According to r²SCAN, Ga1 Gd1 O6 W1 in P-1 has a D_calc of 7.68 g/cm3 and an energy of cohesion of 6.23 eV/atom. At the r²SCAN level, Ir2 Na3 O9 Sc1 in C2/c shows a D_calc of 6.25 g/cm3, a ΔE vs. competing phases of 13 meV atom⁻¹ and an energy of cohesion of 4.75 eV/atom. According to r²SCAN+U, F6 Sc1 Y1 in Fm-3m has a D_calc of 2.79 g/cm3 and a ΔE vs. competing phases of 53 meV atom⁻¹. At the r²SCAN level, α-W2C in P-3m1 shows a D_calc of 16.82 g/cm3, a ΔE vs. competing phases of 184 meV atom⁻¹, an energy of cohesion of 7.78 eV/atom and a DOS(EF) of 0.45 per eV per atom. In experiments on it, the density is 17.34 g/cm³ (Mo2C type, x-ray). In experiments on W2C (hexagonal), the cohesive energy is 8.44 eV per atom (atomization energy from thermochemical data at 298 K). At the r²SCAN+rVV10 level, Zn2AsI in I-42d shows a D_calc of 5.16 g/cm3, a ΔE vs. competing phases of 3 meV atom⁻¹ and an energy of cohesion of 2.35 eV/atom. According to r²SCAN, Co7 Fe2 Y3 in R-3m has a D_calc of 7.38 g/cm3, a ΔE vs. competing phases of 41 meV atom⁻¹, an energy of cohesion of 4.68 eV/atom and a DOS(EF) of 0.63 per eV per atom. At the r²SCAN level, RbCuHgF6 in F-43m shows a D_calc of 5.34 g/cm3, a ΔE vs. competing phases of 33 meV atom⁻¹ and an energy of cohesion of 3.12 eV/atom. At the r²SCAN level, Li2AlBS4 in I-4 shows a D_calc of 2.15 g/cm3 and a ΔE vs. competing phases of 25 meV atom⁻¹. According to r²SCAN+U, Cr1 K1 Na2 O4 in I-42m has a D_calc of 2.83 g/cm3. At the r²SCAN level, B1 Be1 Nb1 in P6_3/mmc shows a D_calc of 6.20 g/cm3, a ΔE vs. competing phases of 12 meV atom⁻¹, an energy of cohesion of 6.17 eV/atom and a DOS(EF) of 0.12 per eV per atom. At the r²SCAN level, Ba1 Fe4 P4 Rb1 in P4/mmm shows a D_calc of 4.74 g/cm3, a ΔE vs. competing phases of 13 meV atom⁻¹, an energy of cohesion of 4.13 eV/atom and a DOS(EF) of 0.60 per eV per atom. At the r²SCAN level, B6 Ni20 Sc3 in Fm-3m shows a D_calc of 7.79 g/cm3, a ΔE vs. competing phases of -25 meV atom⁻¹, an energy of cohesion of 5.34 eV/atom and a DOS(EF) of 0.56 per eV per atom. At the r²SCAN+rVV10 level, Ba2 C1 Cl2 N2 in C2/m shows a D_calc of 3.74 g/cm3, a ΔE vs. competing phases of -11 meV atom⁻¹ and an energy of cohesion of 5.36 eV/atom. At the r²SCAN level, Cu1 F4 Li1 in I4/mcm shows a D_calc of 3.88 g/cm3, a ΔE vs. competing phases of 91 meV atom⁻¹ and an energy of cohesion of 3.60 eV/atom. At the PBE level, Li1 Mn1 Se2 in P-6m2 shows a D_calc of 4.21 g/cm3, a ΔE vs. competing phases of 146 meV atom⁻¹, an energy of cohesion of 3.31 eV/atom and a DOS(EF) of 0.33 per eV per atom. According to r²SCAN+rVV10, Si3 Ta2 Te1 in P4/nmm has a D_calc of 9.28 g/cm3, an energy of cohesion of 5.94 eV/atom and a DOS(EF) of 0.298 per eV per atom. At the r²SCAN+rVV10 level, As1 Ba1 K1 Pt1 in Pnma shows a D_calc of 6.94 g/cm3, a ΔE vs. competing phases of 52 meV atom⁻¹, an energy of cohesion of 3.93 eV/atom and a DOS(EF) of 0.11 per eV per atom. According to r²SCAN, Cd4 Na1 P3 in R-3m has a D_calc of 5.15 g/cm3, a ΔE vs. competing phases of -5 meV atom⁻¹ and an energy of cohesion of 2.21 eV/atom. At the r²SCAN level, Mg1 Nb5 Zr2 in P4/mmm shows a D_calc of 7.02 g/cm3, a ΔE vs. competing phases of 33 meV atom⁻¹, an energy of cohesion of 5.62 eV/atom and a DOS(EF) of 1.31 per eV per atom. At the PBE level, rock-salt LiCl in Fm-3m shows a D_calc of 2.06 g/cm3, a ΔE vs. competing phases of 26 meV atom⁻¹ and an energy of cohesion of 3.37 eV/atom. In the lab, LiCl (Fm-3m) shows a density of 2.068 g/cm³ (rock salt, 295 K, X-ray density) and a cohesive energy of 162.6 kcal/mol (298 K). At the r²SCAN level, Cu1 Na2 Rb1 S2 in I4/mmm shows a D_calc of 2.66 g/cm3 and an energy of cohesion of 3.17 eV/atom. According to r²SCAN, Ti2SiP in P21/m has a D_calc of 4.23 g/cm3, a ΔE vs. competing phases of 135 meV atom⁻¹, an energy of cohesion of 5.28 eV/atom and a DOS(EF) of 0.83 per eV per atom. According to r²SCAN, Ba3 O9 Y4 in R3 has a D_calc of 5.55 g/cm3, a ΔE vs. competing phases of 11 meV atom⁻¹ and an energy of cohesion of 6.48 eV/atom. According to r²SCAN, Cr1 O4 Se1 in P2_1/m has a D_calc of 4.09 g/cm3, a ΔE vs. competing phases of 83 meV atom⁻¹ and an energy of cohesion of 4.27 eV/atom.